Simulation summary

[r2SCAN+rVV10] SiO₂(101) (α-cristobalite, 4.9 single silanols/nm²), band of the O-H stretch of weakly hydrogen-bonded OH bonded to Si (the lower in wavenumber of 2 such; 4 modes per cell) at the reacting site after the step O-MoOCl3* + NH3 → O-MoOCl2(NH2)* + HCl (earlier: MoOCl4 binds at O-H and loses Cl as HCl), 1.6 nm² per periodic cell (remark: not checked against measurements; the product may have lower forms): per-cell infrared absorption intensity for light polarized normal to the surface = 170 km/mol